With PBEsol on HSE06 geometries, we obtain for interstitial hydrogen (H_i) in rutile titanium(IV) oxide (charge 0, spin 1/2, about C1 symmetry, nucleus: Ti with 6 O at 1.91 to 2.00 Å, 3.5 Å from the atom with the most spin) (remark: hardly checked against measurements for such a metal; much of the isotropic part may be the PAW potential's error; the orbital term is left out, and may be large) an isotropic ⁴⁷Ti hyperfine coupling a of -1.08 MHz.